Ru(0001), with a quarter layer of O in hcp hollows (2×2), surface Ru atom (bonded to O and 9 Ru, and to F of the adsorbate; 1.2 Å below the adsorbate-free surface's top heavy atom; one of 3 alike) beside reacted NF3 (split into FN (on Ru) and 2 × F (on Ru)), coverage 0.99 per nm² by r2SCAN on r2SCAN+rVV10 geometries (remark: other products may be lower) → Bader charge on Ru in the ground state 0.39 e, net Bader charge of the core-ionized ruthenium atom, core-hole charge included 0.07 e
bare RuAl (110) substrate, surface Ru atom (bonded to 6 Al and 4 Ru, and to C and O of the adsorbate; 0.1 Å above the adsorbate-free surface's top heavy atom; one of 3 alike) beside intact adsorbed dicobalt hexacarbonyl tert-butylacetylene, at a coverage of 1.00/nm² by r2SCAN on r2SCAN+rVV10 geometries (remark: at best metastable, as a reacted form is lower) → Bader charge on Ru in the ground state -1.39 e, net Bader charge of the core-ionized ruthenium atom, core-hole charge included -1.29 e